Computed values

crystal & symmetry & case & functional & remark & result \\
\hline
one additional C atom incorporated in an amorphous Ta50Si20N30 matrix & - & without quantum tunnelling, averaged across cells & PBEsol + harmonic transition-state theory on rescaled r2SCAN geometries and vibrations & not checked against measurements; a cell of the glass isn't fully settled; the settled glass's own saddles weren't calculated, which makes the barrier unsure; a most stable site has a host atom moved to another place, and a lower one may have been missed; for H in metallic glasses such barriers are mostly above the measured ones; a learned potential made the glass; may be off by several orders of magnitude & log10 diffusivity (m²/s, 25 °C) -50.4; log10 diffusivity (m²/s, 100 °C) -41.6; log10 diffusivity (m²/s, 400 °C) -25.9 \\
HfB2 & P6/mmm & Cl migration by the interstitial mechanism, in the slowest direction, within the (001) plane & r2SCAN + harmonic transition-state theory & not checked against measurements; most of the impurity would be trapped at vacancies, so a measured diffusivity would be lower & log₁₀ D (D in m²/s) at 100 °C -21.7; log₁₀ D (D in m²/s) at 400 °C -15.1; log₁₀ D (D in m²/s) at 800 °C -12.1; Arrhenius activation energy E_a of diffusion at 400 °C 1.09 eV; common logarithm of the diffusion frequency factor D₀ in m²/s at 400 °C -7.0 \\